Simulation summary

[r2SCAN+U] LiMn2F5 (space group Cmcm): largest atomic moment = 4.20 μB, magnetisation = 0.00 T, lead of parallel spins over the best other order = -9 meV per magnetic atom